Computed values

[r2SCAN molecular dynamics] fluorinated monoclinic HfO2(001), with 7.6 bridging F per nm², then modified (O replaced by 2 F: 5.7 per nm²), recoil ejection of HfF from the surface, kick along the outward normal to the group HfF as a whole, which has 2 Hf-O and 5 Hf-F bonds to the surface and whose Hf lies 1.61 Å below the highest atom, 1.06 nm² cell at 0 K, one trajectory after a recoil of 7.658 eV, the departing fragment being the kicked atoms with any ligands that hung on them, less any that have broken away (remark: may be off, as the trajectory didn't conserve energy well): rise of the departing fragment (at 20.04 fs) = 0.53 Å, rise of the departing fragment (at 41.04 fs) = 1.02 Å, rise of the departing fragment (at 65.04 fs) = 1.50 Å, rise of the departing fragment (at 98.04 fs) = 2.04 Å, rise of the departing fragment (at 137.04 fs) = 2.51 Å, rise of the departing fragment (at 188.04 fs) = 3.02 Å